Relaxed structures from a DFT study of interstitial Li at the P core of the 90° Shockley partial in GaP (F-43m)

They can include metastable forms and reference structures, such as a clean host or a free molecule. Learned potentials proposed many of the starting structures, and made any amorphous part.

The defect in the dipole's cell (Ga288LiP288, charge -2, net moment 1 μB), relaxed in r2SCAN:
577
Lattice="18.8726 -18.9398 0.0166 21.1277 18.9398 -0.0294 0 0 15.4207" pbc="T T T"
Ga 21.843 -15.372 0.011
P 21.748 -13.009 0.011
Ga 17.3 -12.221 0.009
Ga 23.944 -12.178 0.008
P 10.55 -9.871 0.013
P 17.272 -9.856 0.011
P 23.921 -9.83 0.012
Ga 19.503 -9.069 0.014
Ga 26.137 -9.053 0.005
P 19.537 -6.707 0.02
P 26.16 -6.705 0.02
Ga 8.261 -5.876 0.013
Ga 15.092 -5.904 0.008
Ga 21.766 -5.912 0.022
Ga 28.38 -5.943 0.037
P 21.876 -3.553 0.031
P 28.437 -3.591 0.046
P 8.173 -3.514 0.012
P 15.216 -3.543 0.008
Ga 3.66 -2.751 0.007
Ga 17.486 -2.759 0.019
Ga 24.106 -2.752 0.032
P 17.81 -0.41 0.022
P 24.365 -0.399 0.049
Ga 1.066 0.402 0.007
Ga 7.591 0.398 0.05
Ga 20.042 0.4 0.021
Ga 26.619 0.356 -0.009
P 27.049 2.714 0.024
P 34.083 2.706 -0.01
P 20.327 2.757 0.018
P 13.804 2.89 0.004
Ga 15.998 3.607 0.014
Ga 22.574 3.554 0.023
P 29.414 5.841 0.015
P 16.07 5.948 0.012
P 22.678 5.919 0.012
Ga 18.275 6.721 0.007
Ga 24.919 6.701 0.016
Ga 31.66 6.668 -0.013
P 11.664 9.065 -0.004
P 18.296 9.073 0
P 24.952 9.071 0.001
Ga 13.88 9.812 0.014
Ga 20.504 9.868 -0.005
Ga 27.187 9.864 0.005
P 13.862 12.15 0.034
P 20.468 12.228 -0.019
P 27.163 12.235 -0.012
Ga 16.057 12.94 -0.02
Ga 22.68 13.022 -0.018
P 3.311 -0.396 0.064
Ga 29.369 3.434 0.064
Ga 30.663 -2.903 0.157
Ga 13.373 0.592 0.247
P 31.269 -0.608 0.617
Ga 11.151 0.592 1.304
P 33.319 -0.614 1.596
P 11.764 -3.429 1.794
P 10.544 2.838 1.834
P 16.328 -16.17 1.923
Ga 18.541 -15.366 1.934
P 18.428 -13.008 1.935
P 25.039 -12.973 1.921
Ga 13.904 -12.257 1.932
Ga 20.645 -12.217 1.938
P 13.903 -9.869 1.931
P 20.613 -9.857 1.939
P 27.216 -9.849 1.928
Ga 16.148 -9.07 1.941
Ga 22.828 -9.056 1.943
Ga 29.436 -9.122 1.94
Ga 9.433 -9.034 1.945
P 16.187 -6.698 1.949
P 22.859 -6.701 1.946
P 9.445 -6.634 1.935
Ga 18.435 -5.915 1.95
Ga 25.079 -5.913 1.947
Ga 11.704 -5.817 1.875
P 4.827 -3.526 1.943
Ga 33.763 -2.928 1.892
Ga 14.114 -2.698 1.915
P 27.659 -0.426 1.936
Ga 37.808 0.414 1.895
P 4.07 2.769 1.921
P 17.034 2.756 1.941
Ga 32.819 3.428 1.906
Ga 6.238 3.62 1.893
Ga 19.25 3.553 1.948
Ga 12.708 3.677 1.909
P 32.786 5.835 1.906
P 19.356 5.915 1.936
P 26.039 5.904 1.945
P 12.758 6.004 1.933
Ga 14.976 6.717 1.938
Ga 21.577 6.714 1.938
Ga 8.365 6.754 1.883
P 14.985 9.057 1.942
P 21.612 9.079 1.926
P 28.329 9.06 1.929
Ga 17.189 9.841 1.929
Ga 23.837 9.874 1.926
P 17.157 12.191 1.918
P 23.812 12.241 1.914
Ga 19.352 12.998 1.912
Ga 26.04 13.048 1.918
P 19.253 15.355 1.895
Ga 21.44 16.168 1.897
P 21.148 18.531 1.906
P 29.428 -6.793 1.953
Ga 31.638 -6.074 2.002
P 18.555 -3.552 1.961
P 25.174 -3.558 1.954
Ga 20.804 -2.75 1.96
Ga 27.399 -2.785 1.972
Ga 7.057 -2.679 1.978
P 14.618 -0.383 1.989
P 21.072 -0.394 1.973
Ga 4.455 0.413 1.978
Ga 16.815 0.393 1.972
Ga 23.32 0.409 1.972
P 30.48 2.652 2.016
P 23.672 2.762 1.955
Ga 25.96 3.526 1.965
Ga 28.301 6.662 1.953
P 31.616 -3.754 2.086
P 6.739 -0.323 2.102
Ga 29.889 0.341 2.257
P 11.304 -0.347 3.528
Ga 34.32 0.373 3.648
P 36.627 -0.414 3.733
P 12.806 -6.635 3.836
P 34.853 -3.625 3.843
Ga 10.749 -2.641 3.773
Ga 1.094 0.409 3.842
P 34.046 2.727 3.804
P 13.734 2.767 3.825
P 7.276 2.895 3.843
Ga 36.29 3.545 3.809
Ga 9.473 3.667 3.779
P 9.463 6.005 3.805
Ga 31.666 6.669 3.843
Ga 27.213 9.901 3.849
P 20.463 12.213 3.84
P 27.217 12.292 3.84
Ga 16.052 12.961 3.846
Ga 22.673 13.01 3.84
P 22.563 15.37 3.827
Ga 18.133 16.169 3.804
P 19.652 -16.171 3.86
Ga 21.855 -15.37 3.868
P 15.063 -13.027 3.854
P 21.746 -13.013 3.866
Ga 17.297 -12.229 3.86
Ga 23.949 -12.215 3.863
P 10.552 -9.87 3.867
P 17.274 -9.864 3.863
P 23.91 -9.864 3.868
Ga 19.506 -9.072 3.867
Ga 26.119 -9.088 3.861
Ga 12.785 -9.029 3.852
P 26.121 -6.751 3.874
P 19.546 -6.71 3.871
Ga 28.336 -6.032 3.878
Ga 15.072 -5.875 3.874
Ga 21.774 -5.908 3.874
Ga 8.334 -5.772 3.869
P 28.351 -3.716 3.889
P 15.164 -3.505 3.888
P 21.893 -3.55 3.878
P 8.355 -3.358 3.874
Ga 3.641 -2.761 3.861
Ga 24.126 -2.751 3.885
Ga 17.456 -2.743 3.886
P 3.316 -0.401 3.864
P 17.783 -0.393 3.945
P 24.4 -0.397 3.886
Ga 26.659 0.347 3.906
Ga 13.512 0.389 3.898
Ga 20.027 0.404 3.916
P 27.064 2.712 3.903
P 20.33 2.761 3.878
Ga 15.945 3.54 3.862
Ga 22.575 3.562 3.878
P 29.419 5.847 3.899
P 16.043 5.9 3.863
P 22.685 5.93 3.866
Ga 18.255 6.69 3.863
Ga 24.928 6.719 3.865
Ga 11.668 6.754 3.859
P 18.286 9.048 3.854
P 11.663 9.086 3.865
P 24.97 9.095 3.852
Ga 13.887 9.803 3.878
Ga 20.495 9.852 3.854
P 13.874 12.133 3.9
Ga 30.513 -2.908 3.995
Ga 29.389 3.445 3.952
Ga 7.728 0.589 4.103
P 30.063 -0.644 4.388
Ga 9.943 0.584 5.172
P 33.512 -0.464 5.632
P 27.817 -0.512 5.741
Ga 37.736 0.397 5.686
P 10.515 2.831 5.689
Ga 8.37 6.748 5.748
P 19.245 15.37 5.739
Ga 21.436 16.178 5.749
P 21.131 18.543 5.726
P 16.3 -16.179 5.77
Ga 18.523 -15.38 5.784
P 18.418 -13.017 5.79
P 25.038 -12.971 5.803
Ga 13.937 -12.222 5.782
Ga 20.638 -12.225 5.794
P 20.606 -9.863 5.797
P 13.92 -9.845 5.776
P 27.22 -9.849 5.788
Ga 16.162 -9.062 5.789
Ga 22.821 -9.062 5.793
Ga 29.435 -9.098 5.81
Ga 9.433 -9.032 5.793
P 29.429 -6.765 5.817
P 16.201 -6.697 5.788
P 22.85 -6.708 5.803
P 9.444 -6.636 5.795
Ga 31.642 -6.041 5.837
Ga 18.447 -5.914 5.797
Ga 25.069 -5.927 5.804
Ga 11.7 -5.819 5.782
P 4.805 -3.553 5.781
P 18.572 -3.555 5.799
P 25.157 -3.58 5.816
P 11.75 -3.428 5.783
Ga 20.821 -2.752 5.806
Ga 27.366 -2.8 5.799
Ga 33.745 -2.831 5.754
Ga 7.02 -2.696 5.783
Ga 14.07 -2.678 5.836
P 21.124 -0.4 5.817
Ga 4.302 0.405 5.822
Ga 23.362 0.408 5.816
P 4.064 2.773 5.785
P 17.01 2.755 5.8
P 23.67 2.766 5.806
Ga 19.24 3.545 5.8
Ga 25.944 3.544 5.805
Ga 32.902 3.521 5.774
Ga 6.241 3.622 5.793
Ga 12.717 3.583 5.76
P 12.746 5.938 5.774
P 19.35 5.91 5.794
P 26.034 5.917 5.795
P 32.835 5.898 5.765
Ga 14.962 6.687 5.791
Ga 21.574 6.706 5.792
Ga 28.287 6.698 5.798
P 14.984 9.029 5.797
P 21.609 9.071 5.782
P 28.323 9.083 5.782
Ga 17.186 9.827 5.779
Ga 23.835 9.861 5.781
P 17.161 12.178 5.765
P 23.805 12.226 5.768
Ga 19.349 13.007 5.762
Ga 26.03 13.027 5.763
P 31.619 -3.71 5.876
P 6.485 -0.38 5.859
Ga 16.65 0.403 5.861
P 30.675 2.672 5.87
P 14.358 -0.324 5.959
Ga 31.335 0.36 6.032
P 9.793 -0.37 7.378
Ga 34.557 0.356 7.541
Ga 10.397 -2.664 7.622
Ga 9.489 3.638 7.633
P 19.639 -16.173 7.715
Ga 21.842 -15.371 7.722
P 15.069 -13.016 7.713
P 21.747 -13.008 7.722
Ga 17.3 -12.222 7.72
Ga 23.943 -12.178 7.718
P 10.552 -9.862 7.722
P 17.273 -9.856 7.721
P 23.92 -9.83 7.722
Ga 12.795 -9.054 7.707
Ga 19.505 -9.067 7.725
Ga 26.137 -9.053 7.715
P 12.834 -6.675 7.69
P 19.541 -6.706 7.73
P 26.16 -6.704 7.73
Ga 8.262 -5.876 7.724
Ga 15.094 -5.901 7.718
Ga 21.771 -5.909 7.733
Ga 28.379 -5.939 7.745
P 28.433 -3.584 7.745
P 34.852 -3.649 7.668
P 8.173 -3.514 7.724
P 15.217 -3.541 7.718
P 21.887 -3.55 7.74
Ga 3.659 -2.751 7.718
Ga 17.488 -2.757 7.729
Ga 24.12 -2.748 7.739
P 17.811 -0.408 7.731
P 24.43 -0.399 7.731
P 36.768 -0.423 7.651
Ga 1.061 0.402 7.717
Ga 20.044 0.401 7.727
Ga 26.723 0.353 7.665
P 27.076 2.718 7.711
P 34.078 2.704 7.681
P 7.329 2.782 7.699
P 20.329 2.757 7.73
P 13.804 2.89 7.715
Ga 29.385 3.461 7.739
Ga 15.997 3.608 7.726
Ga 22.577 3.555 7.734
Ga 36.296 3.557 7.683
P 16.069 5.949 7.725
P 22.679 5.92 7.724
P 29.418 5.86 7.712
P 9.457 5.978 7.67
Ga 11.668 6.726 7.699
Ga 18.274 6.722 7.72
Ga 24.922 6.697 7.727
Ga 31.665 6.679 7.692
P 11.662 9.064 7.711
P 18.295 9.074 7.713
P 24.953 9.068 7.713
Ga 13.883 9.798 7.722
Ga 20.504 9.869 7.707
Ga 27.187 9.865 7.711
P 13.867 12.131 7.736
P 20.467 12.229 7.693
P 27.163 12.236 7.699
Ga 16.053 12.945 7.686
Ga 22.68 13.023 7.693
P 22.573 15.383 7.679
Ga 18.136 16.149 7.67
P 3.307 -0.396 7.775
Ga 7.592 0.397 7.762
Ga 30.664 -2.912 7.858
Ga 13.371 0.593 7.958
P 31.274 -0.609 8.238
Ga 11.151 0.592 9.016
P 33.317 -0.606 9.278
P 11.764 -3.428 9.505
P 10.544 2.838 9.545
P 16.321 -16.174 9.63
Ga 18.535 -15.369 9.644
P 18.426 -13.01 9.645
P 25.039 -12.971 9.631
Ga 13.906 -12.258 9.641
Ga 20.644 -12.217 9.649
P 13.904 -9.869 9.641
P 27.214 -9.846 9.639
P 9.446 -6.633 9.646
Ga 11.705 -5.816 9.586
Ga 33.747 -2.923 9.596
Ga 14.115 -2.698 9.625
Ga 23.341 0.404 9.647
Ga 37.778 0.406 9.594
P 4.07 2.769 9.632
Ga 32.82 3.423 9.6
Ga 6.238 3.621 9.604
Ga 12.708 3.677 9.62
P 32.788 5.834 9.61
P 19.356 5.916 9.648
P 12.758 6.004 9.645
Ga 21.577 6.714 9.649
Ga 28.298 6.673 9.646
Ga 8.365 6.756 9.595
P 21.612 9.079 9.637
P 28.329 9.067 9.637
Ga 17.186 9.846 9.64
Ga 23.837 9.874 9.636
P 17.152 12.197 9.627
P 23.811 12.24 9.625
Ga 19.347 13.003 9.621
Ga 26.039 13.047 9.629
P 19.245 15.36 9.601
Ga 21.432 16.17 9.605
P 21.128 18.532 9.607
P 20.614 -9.857 9.65
Ga 16.149 -9.071 9.651
Ga 22.83 -9.054 9.654
Ga 29.431 -9.113 9.654
Ga 9.436 -9.032 9.655
P 29.424 -6.782 9.667
P 16.188 -6.698 9.659
P 22.863 -6.699 9.658
Ga 31.643 -6.091 9.695
Ga 18.437 -5.915 9.659
Ga 25.084 -5.909 9.659
P 18.558 -3.551 9.669
P 25.183 -3.552 9.664
P 4.827 -3.527 9.654
Ga 20.809 -2.75 9.666
Ga 27.411 -2.778 9.68
Ga 7.057 -2.68 9.689
P 14.619 -0.383 9.699
P 21.085 -0.395 9.669
P 27.664 -0.417 9.67
Ga 4.452 0.413 9.688
Ga 16.816 0.394 9.681
P 30.474 2.672 9.691
P 17.034 2.757 9.652
P 23.686 2.757 9.661
Ga 25.982 3.504 9.659
Ga 19.25 3.553 9.658
P 26.046 5.889 9.654
Ga 14.976 6.718 9.651
P 14.984 9.057 9.656
P 31.616 -3.785 9.774
P 6.737 -0.323 9.813
Ga 29.897 0.344 9.847
P 11.305 -0.348 11.239
P 36.622 -0.412 11.449
Ga 34.282 0.344 11.353
P 12.807 -6.635 11.546
Ga 10.749 -2.641 11.484
Ga 1.081 0.407 11.546
P 34.032 2.707 11.505
P 13.734 2.767 11.536
Ga 36.279 3.532 11.519
Ga 9.473 3.669 11.489
P 9.463 6.007 11.515
P 20.459 12.215 11.549
Ga 22.67 13.012 11.549
P 22.559 15.372 11.535
Ga 18.128 16.176 11.514
P 19.649 -16.171 11.569
Ga 21.853 -15.368 11.578
P 15.058 -13.037 11.564
P 21.748 -13.01 11.576
Ga 17.292 -12.235 11.571
Ga 23.952 -12.209 11.573
P 10.556 -9.868 11.578
P 17.272 -9.868 11.574
P 23.918 -9.855 11.578
Ga 19.503 -9.075 11.577
Ga 26.128 -9.07 11.572
Ga 12.788 -9.029 11.562
P 19.543 -6.713 11.581
P 26.14 -6.727 11.587
Ga 28.355 -5.979 11.594
Ga 15.073 -5.875 11.584
Ga 21.772 -5.912 11.584
Ga 8.334 -5.773 11.58
P 21.889 -3.555 11.588
P 28.38 -3.647 11.614
P 34.845 -3.615 11.551
P 15.166 -3.505 11.597
P 8.355 -3.358 11.585
Ga 3.637 -2.761 11.57
Ga 24.123 -2.765 11.598
Ga 17.457 -2.743 11.594
P 3.307 -0.401 11.571
P 17.788 -0.393 11.65
P 24.358 -0.409 11.588
Ga 13.514 0.388 11.609
Ga 20.034 0.402 11.615
P 27.082 2.694 11.623
P 20.335 2.759 11.585
P 7.277 2.896 11.553
Ga 15.945 3.541 11.573
Ga 29.409 3.527 11.618
Ga 22.582 3.556 11.584
P 16.042 5.901 11.575
P 22.688 5.926 11.574
P 29.422 5.891 11.608
Ga 18.255 6.692 11.573
Ga 24.931 6.714 11.572
Ga 31.685 6.673 11.552
Ga 11.668 6.758 11.569
P 11.663 9.091 11.574
P 18.285 9.05 11.563
P 24.972 9.09 11.561
Ga 13.886 9.81 11.591
Ga 20.494 9.854 11.563
Ga 27.212 9.899 11.561
P 13.87 12.141 11.611
P 27.217 12.29 11.551
Ga 16.047 12.971 11.555
Ga 30.557 -2.862 11.677
P 30.949 -0.597 11.672
Ga 26.604 0.295 11.662
Ga 7.728 0.59 11.812
Li 29.177 0.916 12.504
Ga 9.943 0.585 12.881
P 33.611 -0.457 13.424
Ga 37.737 0.393 13.396
P 10.515 2.831 13.399
P 19.242 15.371 13.448
P 21.133 18.543 13.439
P 16.296 -16.183 13.481
Ga 18.52 -15.382 13.494
P 18.417 -13.019 13.501
P 25.039 -12.968 13.513
Ga 13.932 -12.233 13.493
Ga 20.637 -12.226 13.504
P 13.916 -9.854 13.487
P 20.606 -9.865 13.507
P 27.223 -9.843 13.498
Ga 16.158 -9.067 13.499
Ga 22.821 -9.063 13.504
Ga 29.436 -9.088 13.517
Ga 9.434 -9.035 13.506
P 29.434 -6.752 13.526
P 16.198 -6.701 13.498
P 22.849 -6.71 13.514
P 9.444 -6.638 13.506
Ga 31.643 -6.016 13.55
Ga 18.444 -5.917 13.507
Ga 25.067 -5.927 13.517
Ga 11.7 -5.82 13.493
P 4.804 -3.554 13.49
P 18.568 -3.558 13.508
P 25.154 -3.583 13.534
P 11.751 -3.429 13.493
Ga 20.817 -2.756 13.516
Ga 27.362 -2.79 13.536
Ga 33.76 -2.827 13.48
Ga 7.019 -2.695 13.493
Ga 14.071 -2.678 13.546
P 21.111 -0.402 13.526
Ga 4.298 0.405 13.528
Ga 23.343 0.407 13.531
P 4.064 2.774 13.493
P 17.012 2.754 13.509
P 23.673 2.763 13.516
Ga 19.242 3.543 13.507
Ga 25.95 3.541 13.526
Ga 32.917 3.491 13.479
Ga 6.242 3.623 13.502
Ga 12.717 3.584 13.47
P 12.747 5.939 13.483
P 19.351 5.909 13.502
P 26.033 5.914 13.506
P 32.828 5.876 13.48
Ga 14.961 6.692 13.503
Ga 21.576 6.705 13.5
Ga 28.283 6.696 13.528
Ga 8.371 6.753 13.458
P 14.981 9.036 13.511
P 21.609 9.07 13.49
P 28.323 9.081 13.496
Ga 17.185 9.831 13.488
Ga 23.835 9.861 13.488
P 17.158 12.181 13.473
P 23.804 12.226 13.475
Ga 19.347 13.008 13.472
Ga 26.029 13.027 13.473
Ga 21.434 16.179 13.458
P 31.621 -3.682 13.589
P 27.693 -0.508 13.576
P 6.483 -0.379 13.567
Ga 16.655 0.402 13.569
P 30.658 2.66 13.596
P 14.362 -0.325 13.669
Ga 31.405 0.299 13.784
P 9.792 -0.37 15.087
Ga 10.397 -2.664 15.331
Ga 34.616 0.373 15.32
Ga 9.489 3.639 15.342
P 19.64 -16.174 15.424
P 15.069 -13.014 15.425
Ga 12.792 -9.059 15.418
P 12.833 -6.678 15.4
P 34.863 -3.657 15.387
P 36.807 -0.424 15.386
P 7.33 2.783 15.408
Ga 36.302 3.561 15.396
P 9.459 5.98 15.379
Ga 11.669 6.727 15.407
P 22.574 15.382 15.388
Ga 18.145 16.145 15.388
